Within r2SCAN+rVV10, the (11-20) trigonal MgCdSSe surface (space group P3m1, #156) (film thickness 10.4 Å) is found to have a surface energy γ of 0.57 J m⁻².